Computed values

compound & symmetry & case & method & remark & electron effective mass m* [m0] & measured \\
\hline
MoW3S2Se6 & Pm & - & GFN1-xTB (tight binding) & doubtful & 0.74 & - \\
cubic WO3 & - & biaxially strained by -0.5% in the (001) plane & PBEsol & doubtful & 0.23 & unstrained WO3 (P21/c): electron mass = 0.9 m_e (298 K, approximate value) \\